First-principles data

LDA predicts that Ti5Mn3Ge4 in C2/m (remark: doubtful: it includes the strain energy of another functional's geometry) has a formation energy of -0.55 eV/atom.

PBEsol gives AgO2Sb in Pnma a formation energy of -0.81 eV/atom.